| Crystal | Space group | System | Method | Remark | Result |
|---|---|---|---|---|---|
| Ca1 Cd1 Pd1 | Pnma | r2SCAN structure, axes b < a < c | r2SCAN with spin–orbit coupling + Boltzmann transport with a constant mean free path | the same calculation in r2SCAN missed its lab check | effective carrier density derived from the magnitude of the averaged Hall coefficient at 295 K 3.81 ×10²² cm⁻³; Hall mobility μH at 295 K per nanometer of mean free path 1.04 cm²/(V s) |
| wurtzite GaN with In on 4.17% of the cation sites | - | stress-free, one quasi-random Ga46In2N48 cell | r2SCAN+rVV10 | - | crystal volume per cation-sublattice site 22.92 Å3; c/a axial ratio 1.628; average internal structural parameter u 0.3768 |